triclinic K2Sn4SeS7 (P1) was studied in DFT-PBEsol, where its ΔH_f equals -0.63 eV per atom.
Within r2SCAN+D3(BJ), monoclinic Sn4GeS4Se6 (Cm) is found to have a ΔH_f of -0.44 eV per atom.
Sc4ZnC2Bi (P-6m2) was studied in hybrid DFT (HSE06) (remark: doubtful: it includes the strain energy of another functional's geometry), where its ΔH_f equals -0.63 eV per atom.
hexagonal La3Rh2CuIn3 (P-62m) was studied in vdW-DF2 (remark: doubtful: it includes the strain energy of another functional's geometry), where its ΔH_f equals -0.59 eV per atom.
Sn2CdTeS2 (Cmcm) was studied in r2SCAN+SOC, where its ΔH_f equals -0.38 eV per atom.
cubic Ag3VSe4 (P-43m) was studied in SevenNet-l3i5 (machine-learned potential), where its ΔH_f equals -0.36 eV per atom.
Within r2SCAN+D3(BJ), tetragonal La4In2O (I4/mmm) is found to have a ΔH_f of -1.25 eV per atom.
orthorhombic Cu5P2 (Ibam) was studied in DFT (r2SCAN), where its ΔH_f equals -0.03 eV per atom.
Within mBEEF, NiAs-type NbS (P63/mmc) (remark: doubtful: it includes the strain energy of another functional's geometry) is found to have a ΔH_f of -0.90 eV per atom.
Within rMS-RPBEl, V5B2C (I4/mcm) (remark: doubtful: it includes the strain energy of another functional's geometry) is found to have a ΔH_f of -0.59 eV per atom.
Al4B4N7P (Pm) was studied in revTPSS (remark: doubtful: it includes the strain energy of another functional's geometry), where its ΔH_f equals -0.72 eV per atom.
cubic Mn3Ir (Pm-3m) was studied in rev-vdW-DF2 (remark: doubtful: it includes the strain energy of another functional's geometry), where its ΔH_f equals -0.08 eV per atom.
Within rVV10, monoclinic InGeS3 (C2/m) is found to have a ΔH_f of -0.48 eV per atom.
Within DFT (r2SCAN), orthorhombic Ta2Co3 (Fdd2) is found to have a ΔH_f of -0.07 eV per atom.
orthorhombic MgZn2Te3 (Cmc21) was studied in DFT-PBEsol, where its ΔH_f equals -0.53 eV per atom.
Within DFT-PBEsol, Pb3S2Br2 (C2/m) is found to have a ΔH_f of -0.75 eV per atom.